Computed values

GGA-PBE gives Mn2TiSnO6 (R3) (on the lattice of Mn2ZrSnO6) a net moment of 0.00 μB/atom.
GGA-PBE gives CuMnSb (I-4m2) (-4.5% uniaxial strain along [100], other dimensions held) a net moment of 0.00 μB/atom.
r²SCAN predicts that Y2CoMnO6 (P-6m2) has a net moment of 0.70 μB/atom.
GGA-PBE gives Fe6PtNi (P4/mmm) a net moment of 2.18 μB/atom.
LDA gives CsCl-type PdMn (+3% biaxial strain in the (110) plane, other dimensions held) a net moment of 0.00 μB/atom.
PBE+U gives MnNiF4 (Cmmm) (-2.4% uniaxial strain along [100]) a net moment of 0.50 μB/atom.
GGA-PBE predicts that AsMn2SbO6 (R3m) has a net moment of 0.80 μB/atom.
GGA-PBE predicts that W2CoGa (Fm-3m) (on the lattice of Fe2CoGa) (remark: doubtful) has a net moment of 0.26 μB/atom.
GGA-PBEsol predicts that copper cobalt tin selenide (Cu2CoSnSe4) (Fmm2) (at 3 GPa) has a net moment of 0.00 μB/atom.
r²SCAN gives La2CoVO6 (P21/c) a net moment of 0.40 μB/atom.
r²SCAN predicts that Tl2MnF6 (P4_2/mnm) has a net moment of 0.43 μB/atom.
Measurements on LaCo5 (P6/mmm) find a saturation moment per atom of 1.18 μB (CaCu5 type, 4.2 K). WC predicts that CaCu5-type LaCo5 (P6/mmm) has a net moment of 1.17 μB/atom.
GGA-PBE predicts that TaNbMo2Co12 (P-6m2) (+0.5% biaxial strain in the (0001) plane) has a net moment of 0.26 μB/atom.
GGA-PBE predicts that TiBiSc2O6 (R32) has a net moment of 0.08 μB/atom.
r²SCAN gives HfVO4 (Pmc2_1) a net moment of 0.17 μB/atom.
GGA-PBE gives V3Co2NiSi3 (P3m1) (+0.8% uniaxial strain along [1-100]) a net moment of 0.08 μB/atom.
GGA-PBEsol predicts that MnZnAsF (P3m1) (at 6 GPa) has a net moment of 1.12 μB/atom.
GGA-PBEsol gives Fe13Mn3 (P4/mmm) (+0.75% biaxial strain in the (001) plane) a net moment of 1.89 μB/atom.
WC gives Mn3CoB4 (Pm) a net moment of 0.73 μB/atom.
LDA predicts that ThMnSe3 (Cmcm) (remark: not the ground state) has a net moment of 0.93 μB/atom.
HSE gives CrTaTe4 (P2/m) (spins alternating (100) planes) a net moment of 0.00 μB/atom.
In experiments on Ni (Fm-3m), the saturation moment per atom is 0.6 μB (bulk value). PW91 gives nickel (Ni) a net moment of 0.60 μB/atom.
GGA-PBE predicts that a freestanding sheet of WV2S6 (on the lattice of WMo2S6) has a net moment of 0.02 μB/atom.
GGA-PBE gives GdCo2Si2 (I4/mmm) (+1.2% uniaxial strain along [001]) a net moment of 1.42 μB/atom.